Calculated properties

Cd₂InLiS₄ [Pmn2₁]
functional: r2SCAN meta-GGA
ρ_calc: 4.08 g/cm^3
decomposition energy (negative if stable): -1 meV atom⁻¹
cohesive energy: 3.21 eV per atom

Ac₂InTe [Fm3̄m]
functional: r2SCAN meta-GGA
ρ_calc: 8.25 g/cm^3
decomposition energy (negative if stable): 331 meV atom⁻¹
cohesive energy: 3.81 eV per atom
electronic density of states at the Fermi level N(EF): 1.21 per eV per atom

ZrTa2N4 [Cmcm]
functional: r2SCAN meta-GGA
ρ_calc: 10.80 g/cm^3
decomposition energy (negative if stable): 34 meV atom⁻¹
cohesive energy: 7.24 eV per atom
electronic density of states at the Fermi level N(EF): 0.43 per eV per atom

c-Na₃PSe₄
functional: r2SCAN meta-GGA
ρ_calc: 3.56 g/cm^3
decomposition energy (negative if stable): -20 meV atom⁻¹
cohesive energy: 3.01 eV per atom

V4Ni5 [I4/mmm], no spin
functional: r2SCAN meta-GGA
ρ_calc: 7.96 g/cm^3
cohesive energy: 4.79 eV per atom
electronic density of states at the Fermi level N(EF): 1.065 per eV per atom

AuMg₂ [Pnma]
functional: r2SCAN meta-GGA
ρ_calc: 7.16 g/cm^3
decomposition energy (negative if stable): -9 meV atom⁻¹
cohesive energy: 2.80 eV per atom
electronic density of states at the Fermi level N(EF): 0.34 per eV per atom

Ba₁₆Mn₇O₃₂V [C2/m]
functional: r²SCAN+U
ρ_calc: 6.31 g/cm^3
decomposition energy (negative if stable): 29 meV atom⁻¹

Bi₂NaPb [Cmm2]
functional: r2SCAN meta-GGA
ρ_calc: 8.75 g/cm^3
decomposition energy (negative if stable): 35 meV atom⁻¹
cohesive energy: 2.29 eV per atom
electronic density of states at the Fermi level N(EF): 0.38 per eV per atom

HoAu3(NO2)4(NO3)16 [P-1]
functional: HSE06+D3
ρ_calc: 3.02 g/cm^3
decomposition energy (negative if stable): 9 meV atom⁻¹

CrO₂ [Pnma]
functional: r²SCAN+U+rVV10
ρ_calc: 4.54 g/cm^3
decomposition energy (negative if stable): 88 meV atom⁻¹
electronic density of states at the Fermi level N(EF): 0.14 per eV per atom
expt.: CrO2 (P42/mnm): density 4.8 g/cm³ (powder)

CsHg4Ga5Se12 [P1]
functional: r²SCAN+rVV10
ρ_calc: 6.27 g/cm^3
decomposition energy (negative if stable): -8 meV atom⁻¹
cohesive energy: 2.97 eV per atom

KIO4 [I41/a]
functional: r2SCAN meta-GGA
ρ_calc: 3.71 g/cm^3
decomposition energy (negative if stable): 78 meV atom⁻¹
cohesive energy: 3.00 eV per atom
expt.: density 3.62 g/cm³ (tetragonal, 298 K)

Ge₂HN₃ [Cmc2₁]
functional: r²SCAN+rVV10
ρ_calc: 4.58 g/cm^3
decomposition energy (negative if stable): -3 meV atom⁻¹
cohesive energy: 4.37 eV per atom

CdPd₂ [Pnma]
functional: r2SCAN meta-GGA
ρ_calc: 11.08 g/cm^3
decomposition energy (negative if stable): -7 meV atom⁻¹
cohesive energy: 3.45 eV per atom
electronic density of states at the Fermi level N(EF): 0.25 per eV per atom

K2NiF4-type Ca₂O₄Si
functional: r2SCAN meta-GGA
ρ_calc: 3.87 g/cm^3
decomposition energy (negative if stable): 157 meV atom⁻¹
cohesive energy: 6.04 eV per atom
expt.: Ca2O4Si (phase not stated): density 3.28 g/cm³ (293 K)

B₃₂C₁₆La₁₆Pd₃₁Sn [I4̄2m]
functional: r2SCAN meta-GGA
ρ_calc: 7.89 g/cm^3
decomposition energy (negative if stable): 59 meV atom⁻¹
cohesive energy: 5.90 eV per atom
electronic density of states at the Fermi level N(EF): 0.36 per eV per atom

Mg2GeS4 [Pnma]
functional: r2SCAN meta-GGA
ρ_calc: 2.87 g/cm^3
decomposition energy (negative if stable): -38 meV atom⁻¹
cohesive energy: 3.90 eV per atom

Cu3Ag4 [I4/mmm]
functional: r2SCAN meta-GGA
ρ_calc: 9.98 g/cm^3
decomposition energy (negative if stable): 52 meV atom⁻¹
cohesive energy: 3.26 eV per atom
electronic density of states at the Fermi level N(EF): 0.28 per eV per atom

Cu₂HgSSiTe₃ [Cm]
functional: r2SCAN meta-GGA
ρ_calc: 6.23 g/cm^3
cohesive energy: 3.05 eV per atom

Ba₁₆O₁₅S [Im3̄m]
functional: r²SCAN0
ρ_calc: 5.89 g/cm^3
decomposition energy (negative if stable): 38 meV atom⁻¹

Ba₄Nb₉O₁₈Ti [P4/mmm]
functional: r2SCAN meta-GGA
ρ_calc: 6.74 g/cm^3
decomposition energy (negative if stable): 5 meV atom⁻¹
cohesive energy: 6.66 eV per atom
electronic density of states at the Fermi level N(EF): 0.15 per eV per atom

AuCs₃Sn₄ [Pmmn]
functional: r2SCAN meta-GGA
ρ_calc: 5.06 g/cm^3
decomposition energy (negative if stable): -45 meV atom⁻¹
cohesive energy: 2.72 eV per atom

MgO₁₂S₃Zr [R3̄]
functional: r²SCAN+rVV10
ρ_calc: 2.79 g/cm^3
decomposition energy (negative if stable): -4 meV atom⁻¹
cohesive energy: 5.14 eV per atom

Ge₂Ni₆Tb₃ [Im3̄m]
functional: r2SCAN meta-GGA
ρ_calc: 9.48 g/cm^3
decomposition energy (negative if stable): 30 meV atom⁻¹
electronic density of states at the Fermi level N(EF): 0.30 per eV per atom

Ni₂Zn₃Zr [P6/mmm]
functional: r2SCAN meta-GGA
ρ_calc: 8.00 g/cm^3
decomposition energy (negative if stable): -17 meV atom⁻¹
cohesive energy: 3.58 eV per atom
electronic density of states at the Fermi level N(EF): 0.73 per eV per atom

Y2Ge5 [Pmmn]
functional: r2SCAN meta-GGA
ρ_calc: 6.10 g/cm^3
decomposition energy (negative if stable): 38 meV atom⁻¹
cohesive energy: 4.50 eV per atom
electronic density of states at the Fermi level N(EF): 0.33 per eV per atom

NaPm3Se4 [Pm-3m]
functional: r²SCAN+rVV10
ρ_calc: 6.28 g/cm^3
decomposition energy (negative if stable): -15 meV atom⁻¹
electronic density of states at the Fermi level N(EF): 0.22 per eV per atom

Cu₂GeSTe₃Zn [Cm]
functional: r2SCAN meta-GGA
ρ_calc: 5.69 g/cm^3
decomposition energy (negative if stable): 60 meV atom⁻¹
cohesive energy: 3.15 eV per atom

O₄SmV [I4₁/a]
functional: r2SCAN meta-GGA
ρ_calc: 5.90 g/cm^3
decomposition energy (negative if stable): 21 meV atom⁻¹

CoZn₃ [P6₃/mmc]
functional: r2SCAN meta-GGA
ρ_calc: 8.27 g/cm^3
decomposition energy (negative if stable): 58 meV atom⁻¹
cohesive energy: 2.29 eV per atom
electronic density of states at the Fermi level N(EF): 0.39 per eV per atom

MgIn2S4 [P4122]
functional: r²SCAN+rVV10
ρ_calc: 4.12 g/cm^3
decomposition energy (negative if stable): -6 meV atom⁻¹
cohesive energy: 3.83 eV per atom
expt.: MgIn2S4 (spinel, Fd-3m): density 4.132 g/cm³ (X-ray density)

O₃SbSm₃ [C2/m]
functional: r²SCAN+rVV10
ρ_calc: 7.42 g/cm^3
decomposition energy (negative if stable): 16 meV atom⁻¹